Simulation summary

We ran DFT-HSE06 on the neutral point defect H<sub>i</sub> in Zr<sub>7</sub>In (space group #225) (32-atom cell) and found that its density of states within about 0.4 eV of the Fermi energy is 1.006 states/eV per atom.

When NbS (space group #156) is calculated with DFT-r2SCAN, the density of states within about 0.4 eV of the Fermi energy is 0.571 states/eV per atom.

When Sr<sub>2</sub>Sn (space group #62) is calculated with DFT-r2SCAN, the calculated direct band gap is 0.521 eV.

When the neutral point defect V<sub>Al</sub> (4-fold site) in SrAl<sub>3</sub>Si (space group #107) (45-atom cell, from the pure elements) is calculated with DFT-HSE06 (remark: doubtful: it includes the strain energy of another functional's geometry), the formation energy is 0.5 eV.

When the point defect Sb<sub>Bi</sub> in Pd<sub>3</sub>Bi<sub>2</sub>MnO<sub>8</sub> (space group #2) (1 in 4) is calculated with TM, the density of states within about 0.4 eV of the Fermi energy is 0.205 states/eV per atom, the spin polarisation in the vicinity of the Fermi level is -28.86 %, the total spin magnetic moment of the cell is 5.62 Bohr magnetons and the largest local magnetic moment (spin contribution) is 2.650 Bohr magnetons.

We ran rVV10 on the point defect N<sub>S</sub> (site 1 of 6) in TaMoS<sub>3</sub>Te (space group #6) (1 in 12) and found that its density of states within about 0.4 eV of the Fermi energy is 0.428 states/eV per atom.

We ran MACE-MPA-0 (machine-learned potential) on HoAu<sub>2</sub>Si<sub>2</sub> (space group #139) and found that its V/N is 19 Å^3/atom.

When CsRb3Au4 (space group R-3m) is calculated with PET-OMat-S (machine-learned potential) (remark: without LO-TO splitting), the highest Γ-point phonon frequency is 70 cm^-1.

We ran GW (G0W0@r2SCAN) on CsSr<sub>2</sub>BiO<sub>5</sub> (space group #71) and found that its 50th-percentile optical transition energy is 9.842 eV.

When AuSbTe(110) surface (space group #15) (4.2 Å film) is calculated with DFT-r2SCAN, the valence band maximum below the vacuum level is 4.7 eV.

When the (010) surface of Hf2CuGe2 (space group C2/m) (5.7 Å film) is calculated with DFT-HSE06, the calculated electronic band gap is 0.0 eV.

When H<sub>2</sub>InPO<sub>5</sub>(001) surface (space group #2) (13.0 Å film) is calculated with rMS-RPBEl (remark: doubtful: it includes the strain energy of another functional's geometry), the surface energy σ is 0.1 J m-2.

When Nb<sub>3</sub>V<sub>4</sub>Sn<sub>2</sub> (space group #164) is calculated with PET-MAD-S 1.6 (machine-learned potential), the V/N is 16 Å^3/atom.

When Sc<sub>4</sub>InBiN<sub>2</sub> (space group #38) is calculated with BEEF-vdW, the density of states within about 0.4 eV of the Fermi energy is 0.494 states/eV per atom.

When ordered Cu<sub>2</sub>ZnSi<sub>0.5</sub>Ge<sub>0.5</sub>S<sub>4</sub> (space group #5) is calculated with DFT-PBEsol, the average distance d<sub>avg</sub> from Ge to the 4 nearest atoms is 2.252 Å and the average distance d<sub>avg</sub> from Si to the 4 nearest atoms is 2.163 Å.

We ran DFT-PBEsol on the point defect Pt<sub>Rh</sub> (next to 1 P) in ordered RhNiAs<sub>0.5</sub>P<sub>0.5</sub> (space group #99) (1 in 8) and found that its density of states within about 0.4 eV of the Fermi energy is 0.287 states/eV per atom.